First-principles data

| Compound | Symmetry | Theory | g(EF) [per eV per atom] |
|---|---|---|---|
| monoclinic Ba8In2Si | C2/m | r2SCAN | 0.36 |
| tetragonal Mo2Ni6Cu | P42/mnm | r2SCAN | 0.50 |
| trigonal TaRe3Be8 | P3m1 | r2SCAN | 0.22 |
| orthorhombic SrAgAu2Ge | Imm2 | r2SCAN | 0.40 |
| orthorhombic Sr3Ni6As2P4 | Immm | r2SCAN | 0.60 |
| rhombohedral CaLa2Cu2Al7 | R-3m | r2SCAN | 0.40 |
| monoclinic V2Pd8Au | C2/m | r2SCAN | 0.72 |
| hexagonal Ti6IrSe2 | P-62m | r2SCAN | 0.54 |
| hexagonal Sc4SnC2As | P-6m2 | r2SCAN | 0.20 |
| Ba2Au4In3Sn | P-4m2 | r2SCAN | 0.55 |
| tetragonal BaNi2SbAs | I4mm | r2SCAN | 0.68 |
| tetragonal Pd2Pt9Sb | P4/mmm | r2SCAN | 1.27 |
| tetragonal MgPd14Bi | P4/mmm | r2SCAN | 1.10 |
| Zr4CN | I41md | r2SCAN | 0.62 |
| monoclinic LaPdSn2 | P21/m | r2SCAN | 0.40 |
| tetragonal EuMg2Si2 | I4/mmm | r2SCAN | 0.41 |
| Cs4Pr6C2I13 | I41/amd | r2SCAN+rVV10 | 0.090 |
| Nb3V8In | P3m1 | r2SCAN | 1.00 |
| tetragonal BaCuIn6 | P4/mmm | r2SCAN | 0.24 |
| tetragonal Ag3SiTe4 | I-42m | r2SCAN+rVV10 | 0.74 |
| orthorhombic LaPtAl | Pbcm | r2SCAN | 0.62 |
| Sc2MnGa8 | P4/mmm | r2SCAN | 0.35 |
| tetragonal Ca3YZn4 | P4/mmm | r2SCAN | 0.60 |
| tetragonal Sc2PtCu2AuAl2 | P-4m2 | r2SCAN | 0.47 |